Simulation summary

Compound, Symmetry, System, Method, Remark, E_vac − E_CBM (semilocal DFT) [eV], Semi-local DFT ionization potential (IP) [eV]
Cd7Zn2(OH)Se2S6Cl (001), P21/m, -, r²SCAN+rVV10, -, 5.38, 7.00
LiBa2Mg2Al5N8 (100), P-1, -, DFT-r2SCAN, about 1.0 eV more on a face of like energy, -0.23, 2.62
Ag2CdSiSe3S (001), Cm, -, r²SCAN+rVV10, -, 4.10, 5.07
CsMgSiTe3, Pbcn, (001) surface, r²SCAN+rVV10, edges about 2.3 eV deeper on a face of like energy, 1.05, 3.31